First-principles data

Crystal; Symmetry; System; Theory; Result
Pd3ZnO6; Cmmm, orthorhombic; neutral Pd vacancy (6-fold site), supercell of 40 atoms; r²SCAN+D3(BJ); "M_tot per cell 3.926 μB; maximum local spin moment 0.360 μB"
Y4CS3(100) surface; I4/mmm, tetragonal; thickness t = 13.4 Å; PBEsol; vacuum work function 2.56 eV
VS2N3Cl2; P-1, triclinic; -; HSE06+D3(BJ); "theoretical maximum bandgap in the neighbourhood of the Fermi energy 1.667 eV; theoretical E_gap (HOMO-LUMO) 1.667 eV"
iron pyroborate (Fe2B2O5); P-1, triclinic; Ge at the B position (site 1 of 2), 1/8 substitution; PBEsol; "near-Fermi-level density of states (DOS, window half-width ≈ 0.4 eV) 0.300 states/eV per atom; spin polarisation of the electronic states near the Fermi level -96.02 %; M_tot per cell 33 μB; maximum local spin moment 3.534 μB"
Sn2GeSi4C3; Cm, monoclinic; -; r²SCAN; "average Sn nearest-neighbor distance 2.482 Å; average Ge nearest-neighbor distance 1.998 Å"
Pr2BiO2(101) surface; I4/mmm, tetragonal; thickness t = 7.6 Å; PBEsol; "near-Fermi-level density of states (DOS, window half-width ≈ 0.2 eV) 2.546 states/eV per atom; maximum local spin moment 1.812 μB"
TiS2I2; -; isolated sheet; PBEsol; EA 5.01 eV
Mg2CuTeO6; P1, triclinic; neutral Mg vacancy (6-fold site), supercell of 30 atoms; r²SCAN; theoretical E_gap (HOMO-LUMO) 0.000 eV